Computed values

MgZnO2:H (space group Pmc2₁) with H substituting 6.25% of O, [H_O] = 2.6×10²¹ cm⁻³, ordered alloy, periodic array of neutral dopants, site beside 2 Mg and 2 Zn, at the undoped r2SCAN lattice, site symmetry m, no spin-orbit coupling / LAK on r²SCAN geometries (remark: the same calculation in HSE06 missed its lab check; another form is close in energy, and other methods may prefer it) / rise of the absorption edge (undoped host with as many electrons in rigid bands): 1.577 eV / optical effective mass (undoped host with as many electrons in rigid bands): 0.596 m_e / unscreened plasma energy (undoped host with as many electrons in rigid bands): 2.47 eV
H-doped Zn2SnO4 (P4122) with 1.56% of the O sites substituted (7.7×10²⁰ cm⁻³), supercell with periodic neutral dopants, first shell 3 Zn and 1 Sn, lattice vectors of the undoped host (r2SCAN), local symmetry 1, scalar-relativistic (no SOC) / LAK on r²SCAN geometries (remark: the same calculation in HSE06 missed its lab check) / rise of the absorption edge (undoped host with as many electrons in rigid bands): 0.942 eV / optical effective mass (undoped host with as many electrons in rigid bands): 0.400 m_e / unscreened plasma energy (undoped host with as many electrons in rigid bands): 1.63 eV
heavily calcium-doped InAs (F-43m, 1.1×10²¹ dopant atoms/cm³ on 6.25% of the indium sites), ordered neutral dopants, r2SCAN+rVV10 lattice parameters of the pristine host, spin-orbit coupling neglected / r²SCAN (remark: the same calculation in HSE06 missed its lab check) / rise of the absorption edge: 0.748 eV / optical effective mass of the holes: 0.661 m_e / unscreened plasma energy: 1.52 eV
GaSb (F-43m) with Hg on 3.12% of the Ga sites (5.5×10²⁰ cm⁻³), periodic array of neutral dopants, at the undoped r2SCAN+rVV10 lattice, no spin-orbit coupling / r²SCAN (remark: the same calculation in HSE06 missed its lab check) / rise of the absorption edge (undoped host with as many holes in rigid bands): 0.487 eV / optical effective mass (undoped host with as many holes in rigid bands): 0.320 m_e / unscreened plasma energy (undoped host with as many holes in rigid bands): 1.54 eV
Te-doped InN (P63mc, 6.25% of N sites substituted, 2.0×10²¹ cm⁻³), periodic charge-neutral doping, pristine r2SCAN lattice constants, SOC not included / TASK on r²SCAN geometries (remark: the same calculation in HSE06 missed its lab check) / rise of the absorption edge (undoped host with as many electrons in rigid bands): 2.334 eV / optical effective mass (undoped host with as many electrons in rigid bands): 0.525 m_e / unscreened plasma energy (undoped host with as many electrons in rigid bands): 2.30 eV
R3m InGaZnO4 with W substituted for 4% of the Ga atoms (4.9×10²⁰ cm⁻³), Ga–Zn layer-segregated crystal, periodically repeated neutral dopant, fixed undoped r2SCAN cell, 3m-symmetric site, no spin–orbit coupling / r²SCAN (remark: the same calculation in HSE06 missed its lab check; another form is close in energy, and other methods may prefer it) / rise of the absorption edge (undoped host with as many electrons in rigid bands): 0.794 eV / optical effective mass (undoped host with as many electrons in rigid bands): 0.354 m_e / unscreened plasma energy (undoped host with as many electrons in rigid bands): 1.38 eV
R3m InGaZnO4 with W substituted for 4% of the In atoms (4.9×10²⁰ cm⁻³), Ga–Zn layer-segregated crystal, periodically repeated neutral dopant, fixed undoped r2SCAN cell, 3m-symmetric site, no spin–orbit coupling / r²SCAN (remark: the same calculation in HSE06 missed its lab check; dopant states pin the Fermi level, so the carrier count is an estimate) / rise of the absorption edge (undoped host with as many electrons in rigid bands): 0.666 eV / optical effective mass (undoped host with as many electrons in rigid bands): 0.331 m_e / unscreened plasma energy (undoped host with as many electrons in rigid bands): 1.21 eV